With the study of adsorption in BEEF-vdW (on RPBE's structures), we obtain for a NiPdSi(210) slab [Pnma, no. 62] (slab: large) a spread of the adsorption energy of C over BEEF-vdW's ensemble of 0.38 eV, a spread of the adsorption energy of O over BEEF-vdW's ensemble of 0.17 eV and a spread of the adsorption energy of C less that of O over BEEF-vdW's ensemble of 0.43 eV.

Calculations on the (110) surface of Pd5Se4 [P42/m] with the study of adsorption in BEEF-vdW (on RPBE's structures) yield a spread of the adsorption energy of C over BEEF-vdW's ensemble of 0.24 eV, a spread of the adsorption energy of CH3 over BEEF-vdW's ensemble of 0.12 eV and a spread of the adsorption energy of C less that of CH3 over BEEF-vdW's ensemble of 0.28 eV.

Calculations on the (001) surface of Pt19Ag6Au5B4 [Pm] (slab: large) with the study of adsorption in BEEF-vdW (on RPBE's structures) yield a spread of the adsorption energy of C over BEEF-vdW's ensemble of 0.37 eV, a spread of the adsorption energy of CH3 over BEEF-vdW's ensemble of 0.15 eV and a spread of the adsorption energy of C less that of CH3 over BEEF-vdW's ensemble of 0.37 eV.

With the study of adsorption in BEEF-vdW (on RPBE's structures), we obtain for a Nb2Ni3Pd3(001) slab [P21/m, no. 11] (slab: large) a spread of the adsorption energy of C over BEEF-vdW's ensemble of 0.29 eV, a spread of the adsorption energy of O over BEEF-vdW's ensemble of 0.15 eV and a spread of the adsorption energy of C less that of O over BEEF-vdW's ensemble of 0.37 eV.

With the study of adsorption in BEEF-vdW (on RPBE's structures), we obtain for the (10-11) surface of Pd3Se2 [R32] (slab: large) a spread of the adsorption energy of C over BEEF-vdW's ensemble of 0.25 eV, a spread of the adsorption energy of CH3 over BEEF-vdW's ensemble of 0.19 eV and a spread of the adsorption energy of C less that of CH3 over BEEF-vdW's ensemble of 0.22 eV.

Calculations on the (111) surface of TiNi2Pd [P4/mmm] (slab: large) with the study of adsorption in BEEF-vdW (on RPBE's structures) yield a spread of the adsorption energy of C over BEEF-vdW's ensemble of 0.39 eV, a spread of the adsorption energy of O over BEEF-vdW's ensemble of 0.17 eV and a spread of the adsorption energy of C less that of O over BEEF-vdW's ensemble of 0.43 eV.